First-principles data

| Crystal | Space group | System | Method | Result |
|---|---|---|---|---|
| trigonal In6As5N | P31m | -0.5% biaxial strain in the (10-10) plane | r²SCAN+D4 | energy relative to the unstrained cell 0.427 meV/atom; mean in-plane stress, positive in tension -0.578 GPa |
| kawazulite (Bi2Te2Se) | - | +3% uniaxial strain along [1-100] | GFN1-xTB (tight binding) | energy relative to the unstrained cell 2.803 meV/atom; uniaxial stress, positive in tension 1.084 GPa |
| orthorhombic Ca2RuIrGaSi | Pmm2 | +6.75% shear strain between [010] and [100] | PET-MAD-S 1.6 (machine-learned potential) | energy relative to the unstrained cell 21.63 meV/atom; shear stress 4.966 GPa |
| BaPbLu4O8 | Amm2 | +3% biaxial strain in the (001) plane | r2SCAN | energy relative to the unstrained cell 17.55 meV/atom; mean in-plane stress, positive in tension 6.140 GPa |